Calculated properties

Crystal, Space group, System, Functional, Result, experiment
La3LuO6, Cm, -, DFT (PBE), volume 16 Å³ per atom, -
Pd2PSb2Br, P21, -, PET-OMat-S (machine-learned potential), formation energy -0.3 eV per atom, -
Pb4HfZrSn2O12, "Amm2, orthorhombic", "(100) biaxial strain, ε = +1%", DFT (PBEsol), longest distance from O to its first shell of neighbours 2.247 Å; strain normal to the (100) plane -0.604 %, -
trirutile ZnTa2O6, -, -, WC, calculated smallest direct gap 2.778 eV, ZnTa2O6 (Pbcn): band gap 4.36 eV
K2ZrWS6, "P4/mmm, tetragonal", -, DFT (PBE), density of states within about 0.2 eV of the Fermi level 0.373 states/eV per atom, -
CsPbBrCl2, "P4/mmm, tetragonal", [001] axis strained uniaxially by +0.75%, DFT (PBE), volume 40 Å³ per atom, -
C15 ScAl2, "Fd-3m, cubic", under an applied pressure of 10 GPa, DFT (PBEsol), density of states within about 0.2 eV of the Fermi level 0.596 states/eV per atom, -
Ta2NbCrN4, "P3m1, trigonal", "(11-20) plane strained biaxially by -2.25%, remaining dimensions unchanged", DFT (PBE), "density of states within about 0.2 eV of the Fermi level 0.340 states/eV per atom; spin polarisation near the Fermi level -20.20 %; largest spin moment on one atom 1.352 μB; energy relative to the unstrained cell 22.75 meV/atom; mean in-plane stress, positive in tension -13.32 GPa", -